Formula  System  Theory  Remark  Result
bare TiN(100)  reaction MoOCl4 → MoOCl3* + Cl* at a full inhibitor layer of 3-hexyne (bound by hexyne → C6H9* + ½ H2; 2.8 per nm²), less one molecule per cell,, 1.78 nm² cell  r2SCAN+rVV10  its electronic state is in doubt  TS bond length of the reacting Mo–Cl pair 3.44 angstrom; TS bond length of the reacting Cl–Ti pair 2.80 angstrom
amorphous HfO$_2$ with 6.7 OH/nm²  reaction acetone → acetone* (bound by its C and its O), 1.19 nm² cell, gas at 10 Pa  transition-state theory on HSE06-D3(BJ)//r2SCAN+rVV10  r2SCAN+rVV10 missed its lab check on sticking probabilities; one patch of a glass that a learned potential made; the product can fall back, so it assumes a further step that takes 1 s; with estimated vibrations  log10 of net reaction events per site per second at 150 °C, disregarding competing reactions -8.8; log10 of net reaction events per site per second at 250 °C, disregarding competing reactions -10.1; log10 of net reaction events per site per second at 350 °C, disregarding competing reactions -10.9; log10 of net reaction events per site per second at 450 °C, disregarding competing reactions -11.5
dried amorphous SiO2, with strained, exposed Si and 1.4 free OH per nm²  reaction Ru(EtCp)2 → RuC14H17* + H* (Ru(EtCp)2 = bis(ethylcyclopentadienyl)ruthenium) at a full inhibitor layer of aniline (bound by aniline → C6H6N* + H*; 1.4 per nm²), 1.45 nm² cell  r2SCAN+rVV10  one patch of a glass that a learned potential made; the slab has a lower form  Bader charge of the reacting Si atom at the transition state 3.29 e; Bader charge of the reacting O atom at the transition state -1.58 e; Bader charge of the reacting C atom at the transition state -0.55 e; Bader charge of the reacting H atom at the transition state 0.31 e
clean (110) facet of W  reaction Hf(NMe2)4 → Hf(NMe2)3* + NMe2* (Hf(NMe2)4 = tetrakis(dimethylamido)hafnium) at a full inhibitor layer of aniline (bound by aniline → C6H6N* + ½ H2; 2.7 per nm²), less one molecule per cell,, 1.48 nm² cell  r2SCAN+rVV10  not checked against measurements  ΔE$_{rxn}$ (separated reactants → adsorbed products) -0.27 eV
Cl- and NH-capped β-Si$_3$N$_4$(0001) (6.0 and 6.0 sites/nm², respectively)  reaction HfCl4 → HfCl4 (which only trades Cl with the surface, and is left with no bond to it), 1.50 nm² cell, gas at 10 Pa  transition-state theory on ωB97M-V//r2SCAN+rVV10  r2SCAN+rVV10 missed its lab check on sticking probabilities; a product has no bond to the surface, and might desorb; the product can fall back, so it assumes a further step that takes 1 s  log10 of net reaction events per site per second at 150 °C, disregarding competing reactions -16.9; log10 of net reaction events per site per second at 250 °C, disregarding competing reactions -13.8; log10 of net reaction events per site per second at 350 °C, disregarding competing reactions -11.6; log10 of net reaction events per site per second at 450 °C, disregarding competing reactions -10.4
clean (0001) facet of Ru  reaction [C8H17S]* + Hf(NMe2)4 → NMe2* + [C8H17S]Hf(NMe2)3 (Hf(NMe2)4 = tetrakis(dimethylamido)hafnium) at a full inhibitor layer of 1-octanethiol (bound by OctSH → C8H17S* + ½ H2; 5.7 per nm²), less one molecule per cell,, 1.57 nm² cell, gas at 10 Pa  transition-state theory on rev-vdW-DF2//r2SCAN+rVV10  not checked against measurements; from a constrained structure, not a true saddle; the final products' energy is unknown; the reference layer relaxed to a lower form; with estimated vibrations  log10 of net reaction events per site per second at 150 °C, disregarding competing reactions -59.0; log10 of net reaction events per site per second at 250 °C, disregarding competing reactions -49.0; log10 of net reaction events per site per second at 350 °C, disregarding competing reactions -42.2
disordered RuO$_2$ layer on Ru(0001), with 3.8 OH per nm² (a model of ruthenium's native oxide)  bis(ethylcyclopentadienyl)ruthenium adsorbed on a full inhibitor layer of butanethiol (bound by BuSH + OH* → C4H9S* + H2O; 3.8 per nm²), 1.57 nm² cell  transition-state theory on rev-vdW-DF2//r2SCAN+rVV10  not checked against measurements; its electronic state is in doubt; one patch of a glass that a learned potential made; with estimated vibrations  log10 of the rate coefficient for molecular desorption in s⁻¹ at 150 °C 12.4
clean (111) facet of Cu  reaction C4H9S* + H2 → Et2S + H* at a full inhibitor layer of diethyl sulfide (bound by Et2S → C4H9S* + ½ H2; 2.7 per nm²), 1.48 nm² cell  rev-vdW-DF2//r2SCAN+rVV10  r2SCAN+rVV10 missed its lab check on layers' densities and losses; other bonds change too  E(separated products) − E(separated reactants) -0.16 eV; energy required to desorb the gaseous product 0.72 eV
H/Si(100)-(2×1) at one H per dimer atom  bis(tert-butylimido)bis(dimethylamido)molybdenum adsorbed, 2.36 nm² cell, gas at 10 Pa  transition-state theory on rev-vdW-DF2//r2SCAN+rVV10  not checked against measurements  log₁₀ of the equilibrium fractional surface coverage of the undissociated molecule at 250 °C, reactions excluded -10.3
a-Al$_2$O$_3$ with 7.2 OH nm⁻², bearing O-Ru(C$_5$H$_5$)* from O-H* + RuCp2 → O-Ru(C$_5$H$_5$)* + CpH  H2 adsorbed, 1.11 nm² cell  optB88-vdW//r2SCAN+rVV10  not checked against measurements; a bond of the adsorbed molecule is much longer than in the gas; one patch of a glass that a learned potential made; the slab has a lower form  non-dissociative adsorption energy (negative if bound) -0.12 eV
amorphous WO3 with 4.1 OH per nm² (a model of tungsten's native oxide), carrying the product of O-H* + Ru(dmbd)(CO)3 → O-Ru(CO)3(dmbd·H)*  reaction Ru(CO)3(dmbd·H)* + H2 → RuH(CO)3(dmbd·H)* + H* (with that H on an atom that held the fragment), 1.46 nm² cell, gas at 10 Pa  transition-state theory on r2SCAN+rVV10  not checked against measurements; an unconfirmed saddle; one patch of a glass that a learned potential made; with estimated vibrations  log10(ν / s⁻¹) of the reaction out of the adsorbed state at 250 °C 12.1; base-10 logarithm of the unimolecular rate constant from the adsorbed state in s⁻¹ at 250 °C 0.0
clean (110) facet of Mo  MoF6 adsorbed on a full inhibitor layer of bis(dimethylamino)dimethylsilane (bound by SiMe2(NMe2)2 → SiC6H17N2* + ½ H2; 2.0 per nm²), 1.54 nm² cell, gas at 10 Pa  transition-state theory on optB88-vdW//r2SCAN+rVV10  not checked against measurements; the adsorbed precursor is ionized, so this holds only at about one per cell; with estimated vibrations  log₁₀ of the equilibrium fractional surface coverage of the undissociated molecule at 400 °C, reactions excluded 0.0